optB88-vdW//r2SCAN+rVV10 gives the reaction [C6H5N]H* + Ru(EtCp)2 → [C6H5N]Ru(EtCp)* + EtCpH (Ru(EtCp)2 = bis(ethylcyclopentadienyl)ruthenium) at a full inhibitor layer of aniline (bound by aniline + OH* → C6H6N* + H2O; 3.6 per nm²) on wurtzite CoO(0001) with 5.7 bridging OH per nm² (a model of native cobalt oxide) (1.40 nm² of surface per supercell) (remark: not checked against measurements; from a constrained structure, not a true saddle; this method nearly closes the oxide's gap) a TS energy relative to separated reactants of 4.56 eV and a surface reaction barrier starting from the adsorbed state of 5.53 eV. r²SCAN predicts that a random diamond-cubic Si0.75Ge0.25 alloy has an a-axis lattice parameter of 5.496 angstrom, a mean first-neighbor Ge-Ge distance of 2.438 angstrom, an average Ge-Si bond length of 2.398 angstrom and a mean first-neighbor Si-Si distance of 2.362 angstrom. r²SCAN gives an O atom (bonded to 4 In at 2.20 to 2.44 Å) in amorphous In-Ga-Zn oxide (In:Ga:Zn = 10:1:1) (defect-free, quenched sample 2) (remark: such values missed their lab check; a learned potential made the glass; the sign means little, as η is near 1) a ¹⁷O quadrupole coupling constant (C_Q) of 2.63 MHz and an EFG tensor asymmetry of 0.91. RPBE//rev-vdW-DF2 gives RhCl(CO)2* → RhCl(CO)* + CO* on Rh(111) precovered with 23.8 B atoms/nm² (cell cross-section 1.01 nm^2) (remark: the surface itself rearranges; an adsorbed state may be short-lived; it may split as it lands; the layer has a lower arrangement that the search missed; the barrier may be too high, as the path starts above the reactants' lowest state; the layer rearranges into a lower form than its reference) a forward activation barrier from the adsorbed reactant of 0.45 eV. HSE06+rVV10 on r2SCAN+rVV10 geometries gives one Ru atom on free-standing graphene with a Stone-Wales defect (remark: not checked against measurements; assumes that the spin changes freely) an activation energy for penetration of the sheet from the site where it lands of 3.12 eV. r²SCAN gives Co substituting for Al at the Σ5 (310)[001] symmetric tilt grain boundary in CsCl-type RuAl (substituting on the most open Al site, one solute atom per 0.84 nm²) (remark: not checked against measurements) an E$_{seg}$ relative to a substitutional site in bulk RuAl (negative if bound) of -0.24 eV. r2SCAN+rVV10//rev-vdW-DF2 predicts that atomic Al overlayer on IrAl(110) with both Al and Ir exposed (slab area 1.02 × 10⁻¹⁴ cm² per cell) (remark: not checked against measurements) has an adlayer formation energy per adsorbate at 1.0/nm², with bulk Al as the reference state of -0.91 eV, an adlayer formation energy per adsorbate at 3.9/nm², with bulk Al as the reference state of -0.79 eV, an adlayer formation energy per adsorbate at 9.8/nm², with bulk Al as the reference state of -0.56 eV, an adlayer formation energy per adsorbate at 11.7/nm², with bulk Al as the reference state of -0.54 eV, an adlayer formation energy per adsorbate at 13.7/nm², with bulk Al as the reference state of -0.48 eV and an adlayer formation energy per adsorbate at 15.6/nm², with bulk Al as the reference state of -0.46 eV. r²SCAN gives a substitutional copper impurity at the hafnium site in HfZrO$_4$ (hafnium zirconium oxide) in Pc (total magnetization (μB): 3 for q = 0, 2 for q = -1) (remark: the same atoms are lower as another defect; the spin is unsure; the host also self-traps holes; such energies were too low in their lab check) a vertical photoionization energy for hole emission from charge state 0 of 1.36 eV. r2SCAN+rVV10 gives the reaction PhPO3H2 → C6H6O3P* + H* (by O-H scission; PhPO3H2 = phenylphosphonic acid) on amorphous HfO2 with 6.7 OH per nm² (1.19 nm² cell) (remark: one patch of a glass that a learned potential made) a product-state length of the newly formed H–O bond of 0.98 angstrom and a product-state length of the newly formed O–Hf bond of 2.14 angstrom. r2SCAN+rVV10 gives the band of the wag of AsH2 bonded to Ge (one mode per cell) at the reacting site after the step AsH3(g) → AsH2* + H* (at the two atoms of one dimer (bare Ge and bare Ge)) on otherwise H-passivated Si(001)-(2×1) surface (computational cell 2.4 nm² in area) (remark: not checked against measurements; this method's intensities are noisy on Si and Ge, and weak ones by twofold or more; the product may have lower forms) a surface-normal component of the infrared intensity per cell of 6.1 km/mol. PBEsol ΔSCF on HSE06 geometries gives an O atom (bonded to 4 Al at 1.78 to 2.07 Å; 4.9 Å into the amorphous Al2O3 from the interface at the Ga face (0001) of Al0.25Ga0.75N) in a stack of Al2O3 on Al0.25Ga0.75N(0001) (remark: atoms' shifts narrowly missed their lab check; one small model of the interface; the glass has partly ordered) an oxygen 1s binding energy minus its average over the interior of the amorphous Al$_2$O$_3$ layer of -0.07 eV, an initial-state (IS) term of the O 1s core-level shift (CLS) with the mean line inside the amorphous Al$_2$O$_3$ taken as zero of -0.10 eV and a ΔBE(O 1s) from final-state screening (vs. a-Al$_2$O$_3$ interior average) of 0.03 eV. HSE06 (partly with r2SCAN force constants) + T-matrix and Boltzmann transport gives a substitutional arsenic impurity at the aluminum site in wurtzite AlN in P6$_3$mc (charge state +2, free-carrier scattering neglected, defect concentration 1 × 10²⁰ cm⁻³, directionally averaged) (remark: the same calculation in r2SCAN missed its lab check on dopants that give free carriers; the defect's scattering is probably a little low) a drop in κ$_{lat}$ at T = 300 K of 47 % and an increase in thermal resistivity at 300 K of 2.6 m K/kW.